Calculated properties

PW6B95-D3(BJ)//ωB97X-D3(BJ) gives the gas-phase abstraction Si(CH3)3(N(CH3)2) + Cl → Si(CH2)(CH3)2(N(CH3)2) + HCl a heat of reaction ΔH at 298 K of -8.7 kJ mol⁻¹.